formula & symmetry & system & functional & calculated band gap [eV] & observed \\
\hline
Na2ZnSiO4 & Pc & - & hybrid DFT (HSE06) & 5.11 & - \\
Ga$_2$Pd$_3$Y & P6/mmm & - & DFT (r2SCAN) & 0.00 & - \\
alpha-quartz GeO$_2$ & - & - & hybrid DFT (HSE06) & 5.48 & band gap 6.6 eV (hexagonal, quartz type) \\
Ga$_2$Cu$_3$Gd & Cmmm & - & DFT (r2SCAN) & 0.00 & - \\
LiSc2TaC2 & P63/mmc & no spin & DFT (r2SCAN) & 0.00 & - \\
MnBaO$_2$ & I$\bar{4}$2d & - & hybrid DFT (HSE06) & 2.94 & - \\
La2Cd3As4 & P3m1 & - & hybrid DFT (HSE06) & 0.49 & - \\
CsPSO6 & P21 & - & hybrid DFT (HSE06) & 6.97 & - \\